Computed values

| Compound | System | Functional | Remark | Molecular adsorption energy, E(surface + molecule) − E(surface) − E(molecule) [eV] |
|---|---|---|---|---|
| hydroxylated monoclinic HfO2(-111), with 2.3 terminal OH and 2.3 bridging OH per nm² | tricarbonyl(trimethylenemethane)ruthenium adsorbed on a full inhibitor layer of (dimethylamino)trimethylsilane (bound by SiMe3(NMe2) + H* → SiC3H9* + C2H7N; 3.1 per nm²), less one molecule per cell,, 1.31 nm² cell | optB88-vdW//r2SCAN+rVV10 | not checked against measurements; the reference layer relaxed to a lower form | -0.67 |
| clean W(110) | HfCl4 adsorbed on a full inhibitor layer of octylphosphonic acid (bound by OctPO3H2 → PC8H18O3* + ½ H2; 5.4 per nm²), less one molecule per cell,, 1.48 nm² of surface per supercell | r2SCAN+rVV10 | not checked against measurements; the reference layer relaxed to a lower form | -0.39 |
| pristine TiN(100) | H2 adsorbed on a full inhibitor layer of thiophene (bound by thiophene → C4H3S* + ½ H2; 3.9 per nm²), 1.78 nm² of surface per supercell | RPBE//r2SCAN+rVV10 | r2SCAN+rVV10 missed its lab check on layers' densities and losses | 0.00 |
| methyl-terminated amorphous SiO2 with residual OH (2.8 Si-CH3 and 1.4 OH per nm²), a model of SiOCH | bis(N,N'-diisopropylacetamidinato)cobalt adsorbed, 1.45 nm² of surface per supercell | ωB97M-V//r2SCAN+rVV10 | not checked against measurements; one patch of a glass that a learned potential made; the slab may have a lower form | -1.18 |
| clean Ru(0001) | tetrakis(dimethylamido)hafnium adsorbed on a full inhibitor layer of pentanenitrile (bound by BuCN → C5H8N* + ½ H2; 2.5 per nm²), less one molecule per cell,, 1.57 nm² of surface per supercell | rev-vdW-DF2//r2SCAN+rVV10 | not checked against measurements | -1.60 |
| clean Cu(111) | tricarbonyl(trimethylenemethane)ruthenium adsorbed on a full inhibitor layer of HCOOH (bound by HCOOH → CHO2* + ½ H2; 6.7 per nm²), 1.48 nm² of surface per supercell | r2SCAN+rVV10 | not checked against measurements | -0.55 |
| amorphous Al2O3 surface bearing 7.2 OH groups per nm² | MoCl5 adsorbed on a full inhibitor layer of trimethoxy(phenyl)silane (bound by SiPh(OMe)3 + H* → SiC8H11O2* + CH4O; 1.8 per nm²), less one molecule per cell,, 1.11 nm² of surface per supercell | optB88-vdW//r2SCAN+rVV10 | not checked against measurements; one patch of a glass that a learned potential made; the slab has a lower form | -1.73 |
| clean Mo(110) | (tert-butylimido)tris(dimethylamido)tantalum adsorbed on a full inhibitor layer of aniline (bound by aniline → C6H6N* + ½ H2; 2.6 per nm²), less one molecule per cell,, 1.54 nm² of surface per supercell | optB88-vdW//r2SCAN+rVV10 | not checked against measurements; its electronic state is in doubt | -1.24 |
| NH2/H-terminated Si(100)-(2×1) (one of each per dimer, all NH2 on the same side of the dimer row) | MoCl5 adsorbed, 1.18 nm² of surface per supercell | optB88-vdW//r2SCAN+rVV10 | not checked against measurements; includes a rearrangement of the surface; the adsorbed molecule has a nearly broken bond | -1.89 |